Computed values

[RPBE] C_i at the (110) twin boundary in NiSi (MnP structure), solute coverage of 1.47 nm⁻² (remark: not checked against measurements): segregation energy at the most favorable site relative to the corresponding bulk NiSi site, negative if segregating = -0.67 eV